DFT results

According to vdW-DF3-opt1, rhombohedral GaRh2Sc4 (R-3m, #166) (remark: doubtful: it includes the strain energy of another functional's geometry) has a ΔH_f of -0.7 eV per atom.
At the HSE06 level, tetragonal Sn5Mg2 (P4/mbm, #127) (remark: doubtful: it includes the strain energy of another functional's geometry) shows a ΔH_f of 0.0 eV per atom.